Computed values

Task: estimate the PET-MAD-S 1.6 (machine-learned potential) result for Cl substituting for S (next to 1 Ag, 1 Sc and 2 Sn) in ScAgSnS4 in Imma (1 in 16).
Answer: energy of substitution -0.82 eV

Q: What does DFT-r2SCAN give for a vanadium-on-Ti substitution in tetragonal TiIr2Ga in P4/mmm, No. 123 (1/8 substitution)?
A: The energy of substitution is 1.36 eV.